DFT results

Within DFT-LDA, InGaBAlP4 [Pm, #6] (uniaxial strain ε = -2.4% along [001]) is found to have a calculated smallest direct gap of 0.555 eV.
Within PBEsol+SOC, Gd4O4SeS [C2/m] is found to have a magnetic moment of 2.78 μB/atom.